| compound | system | method | remark | result |
|---|---|---|---|---|
| N dangling bond (backed by three Si) near the interface of Si3N4 on Si(111) | 5.2 Å into the amorphous Si3N4 from interface 1, total charge 0, reaction: N-H + H′2 → N-H′ + HH′ | HISS | one path at one site in one model; more than one step, with one saddle converged; not checked against measurements | ΔE‡ (forward) 1.74 eV; reverse activation energy 1.74 eV |
| S vacancy near the interface of amorphous HfO₂ on monolayer MoS₂ | 1.5 Å into the monolayer MoS2 from interface 1, total charge +2, reaction: H in the S vacancy + H on a nearby anion → the vacancy + H2 | HSE06+D3(BJ) | one path at one site in one model; the H2 is bound to the site; not checked against measurements | ΔE‡ (forward) 0.32 eV; reverse activation energy 0.10 eV; energy change of the reaction (products minus reactants) 0.22 eV |
| a Si dangling bond (backed by three O) near the interface of SiO2 on Si(001) under 1.5% biaxial compression | 3.6 Å into the amorphous SiO2 from interface 2, total charge 0, reaction: Si• + H2 → Si-H + H | r²SCAN+rVV10 | one path at one site in one model; the same calculation in HSE06 missed its lab check | ΔE‡ (forward) 0.46 eV; reverse activation energy 0.08 eV; energy change of the reaction (products minus reactants) 0.38 eV |
| HfO₂/Si(001) interface with a nearby oxygen vacancy | 1.1 Å into the amorphous HfO2 from interface 1, the upper (001) face of Si against HfO2, total charge +2, reaction: H in the O vacancy + H on a nearby anion → the vacancy + H2 | r²SCAN | one path at one site in one model; the H2 is bound to the site; not checked against measurements | ΔE‡ (forward) 2.70 eV |
| regular aluminum–oxygen bond near the interface of Al₂O₃ on silicon(001) | 1.8 Å into the amorphous Al2O3 from interface 1, the upper (001) face of Si against Al2O3, total charge 0, reaction: Al-O + H2O → Al-OH + H-O | r²SCAN | one path at one site in one model; an end point may not be fully relaxed; more than one step, with one saddle converged; the path dips below its start; not checked against measurements | ΔE‡ (forward) 0.44 eV |
| a C dangling bond (backed by three Si) near the interface of SiO2 on the polar faces of 4H-SiC | 0.8 Å into the 4H-SiC from interface 2, the C face, (000-1), of 4H-SiC against SiO2, total charge 0, reaction: C• + H2S → C-SH + H | RPBE | one path at one site in one model; the bonds that change differ from those named; not checked against measurements | ΔE‡ (forward) 2.28 eV |
| regular O atom near the interface of Al2O3 on As-terminated In0.5Ga0.5As(001) | 1.5 Å into the amorphous Al2O3 from interface 1, the upper As-terminated (001) face of In0.5Ga0.5As against Al2O3, total charge +1, reaction: H in a bond of the channel → H on the interface's O | HSE | one path at one site in one model; an end point may not be fully relaxed; more than one step, with one saddle converged; the path dips below its start; the reactants have a lower arrangement; not checked against measurements | ΔE‡ (forward) 0.41 eV |
| Ge DB (Ge_2Si back-bonded) near SiO₂/relaxed Si₀.₂₅Ge₀.₇₅(001) | 0.5 Å into the Si0.25Ge0.75 from interface 2, total charge 0, reaction: Ge• + HF → Ge-F + H | r²SCAN+rVV10 | one path at one site in one model; a route with other bond changes is lower; not checked against measurements | ΔE‡ (forward) 1.83 eV; reverse activation energy 0.42 eV |
| O vacancy near the SiO₂/GaN interface, polar faces of GaN | 5.5 Å into the amorphous SiO2 from interface 2, the N face, (000-1), of GaN against SiO2, total charge 0, reaction: Si-Si + H2 → Si-H + H-Si | RPBE | one path at one site in one model; may include a change elsewhere in the stack; not checked against measurements | ΔE‡ (forward) 1.72 eV; reverse activation energy 3.03 eV; energy change of the reaction (products minus reactants) -1.30 eV |
| an O vacancy near the interface of orthorhombic HfO2(100) on amorphous SiO2 | 5.0 Å into the amorphous SiO2 from interface 1, total charge 0, reaction: Si-Si + a free H atom → Si• + H-Si, or a bridge of H | LC-ωPBE | one path at one site in one model; an end point may not be fully relaxed; may include a change elsewhere in the stack; the climb out of an intermediate well exceeds this barrier; more than one step, with one saddle converged; not checked against measurements | ΔE‡ (forward) 0.06 eV |
| O vacancy in the vicinity of the a-SiO₂/a-Al₂O₃ interface | 6.1 Å into the amorphous SiO2 from interface 1, total charge 0, reaction: among the atoms of Si-Si + H2O, a step that breaks O-H and forms Si-H | RPBE | one path at one site in one model; a more direct path may be much lower; may include a change elsewhere in the stack; the start is hardly a minimum; the top is that of the reactants' approach, before the bond breaks; the bond breaks after this top; not checked against measurements | ΔE‡ (forward) 0.02 eV |
| O monovacancy near the interface of HfO₂-capped, Ga-terminated GaAs(001) | 0.1 Å into the GaAs from interface 1, the upper cation-terminated (001) face of GaAs against HfO2, total charge +1, reaction: H in the O vacancy → the vacancy + H on a nearby anion | r²SCAN | one path at one site in one model; not checked against measurements | ΔE‡ (forward) 1.47 eV; reverse activation energy 1.08 eV; energy change of the reaction (products minus reactants) 0.39 eV |